DFT-HSE06 gives monoclinic Na4AlV3O8 (space group C2/m, monoclinic) a magnitude of the largest V magnetic moment within atomic spheres of 1.54 μ_B.

DFT-r2SCAN predicts that tetragonal ScGa (space group P4/mmm, tetragonal) has a reflectance at a wavelength of 450 nm of 54 %, a reflectance at a wavelength of 550 nm of 48 %, a reflectance at a wavelength of 633 nm of 47 % and a reflectance at a wavelength of 650 nm of 47 %.

DFT-r2SCAN predicts that orthorhombic Pr2Zn3Ge6 (space group Cmcm, orthorhombic) has a L* value of 79, a colour parameter a* of 0.00, a yellowness (b*) of -3 and a chroma (C*_ab) of 3.

DFT-r2SCAN gives Ba2Pt4SnAs3 (space group P-4m2) an optical dielectric constant (real part, 633 nm) of -2.4 and an absorptive part ε_2 of the complex permittivity for 633 nm light of 12.

r²SCAN+rVV10 predicts that monoclinic C6H8MnO4 (space group C2/c, monoclinic) has a Mn 3d orbital occupancy per atom of 5.2, a barycentre of the filled part of the Mn 3d band referenced to the valence band edge E_v of -1.72 eV, a H 1s orbital occupancy per atom of 0.7, a barycentre of the filled part of the H 1s band referenced to the valence band edge E_v of -5.27 eV, a C 2p orbital occupancy per atom of 2.6 and a barycentre of the filled part of the C 2p band referenced to the valence band edge E_v of -5.64 eV.

DFT-r2SCAN predicts that rhombohedral Ca2LaSbO6 (space group R-3, rhombohedral) has an average QTAIM atomic volume of Ca of 12.7 Å³, an average QTAIM atomic volume of La of 18.8 Å³, an average QTAIM atomic volume of Sb of 9.0 Å³ and an average QTAIM atomic volume of O of 15.3 Å³.

DFT-HSE06 gives MgGeF6 (space group Fm-3m) a calculated electronic band gap of 8.37 eV.

DFT-r2SCAN predicts that tetragonal Ho2CdGe2 (space group P4/mbm, tetragonal) has an electric field gradient V_zz at Cd of -3.63 ×10²¹ V/m², a (V_xx − V_yy)/V_zz at the Cd site of 0.00, an electric field gradient V_zz at Ge of -11.5 ×10²¹ V/m², a (V_xx − V_yy)/V_zz at the Ge site of 0.40, an absolute value of eQV_zz/h at the germanium nucleus of 54.3 MHz and a highest-frequency Ge NQR line of 8.93 MHz.

DFT-HSE06 gives tetragonal Li2MgHfO4 (space group I-4m2, tetragonal) a calculated electronic band gap of 5.25 eV.

DFT-HSE06 predicts that cubic KBaRhF6 (space group F-43m, cubic) has a calculated smallest valence-to-conduction band separation at the same k-point of 4.64 eV and a bandgap calculated with spin–orbit coupling (SOC) of 4.55 eV.

DFT-HSE06 predicts that tetragonal Ba2InMoO6 (space group I4/mmm, tetragonal) has a magnitude of the largest Mo magnetic moment within atomic spheres of 0.50 μ_B.

DFT-r2SCAN predicts that Sc6PdGa2 (space group Immm) has a density of electronic states at ε_F of 0.59 per eV per atom.

r²SCAN+rVV10 predicts that CsMg2In2Cl7 (space group R32) has a mean net atomic charge of Cs from Bader analysis of 0.89 e, a mean net atomic charge of Mg from Bader analysis of 1.72 e, a mean net atomic charge of In from Bader analysis of 0.73 e and a mean net atomic charge of Cl from Bader analysis of -0.83 e.

DFT-r2SCAN predicts that orthorhombic Nb6GaSn (space group Amm2, orthorhombic) has an elastic constant C11 of 300 GPa, an elastic constant C12 of 143 GPa, an elastic constant C13 of 87.1 GPa, an elastic constant C22 of 235 GPa, an elastic constant C23 of 120 GPa and an elastic constant C33 of 284 GPa.

DFT-r2SCAN predicts that monoclinic Y6Rh2N (space group P2_1/c, monoclinic) has an electric field gradient V_zz at Rh of 9.31 ×10²¹ V/m², a (V_xx − V_yy)/V_zz at the Rh site of 0.25, an electric field gradient V_zz at N of 0.88 ×10²¹ V/m², a (V_xx − V_yy)/V_zz at the N site of 0.85, an absolute value of eQV_zz/h at the nitrogen nucleus of 0.435 MHz and a highest-frequency N NQR line of 0.418 MHz.

r²SCAN+U predicts that tetragonal AlCrMoO6 (space group P4_2nm, tetragonal) has a bulk-to-shear modulus ratio of 1.89, a longitudinal wave velocity of 8.81 km s⁻¹, a shear-wave speed c_s of 4.91 km s⁻¹, a Debye-averaged speed of sound of 5.47 km s⁻¹, a Debye temp. of 757 K and a lower limit of lattice thermal conductivity of 2.2 W m⁻¹ K⁻¹.